Within MS-B86bl, IrC2 (Immm) (on the lattice of IrB2) is found to have a DOS within ~0.4 eV of EF of 0.485 states/eV per atom.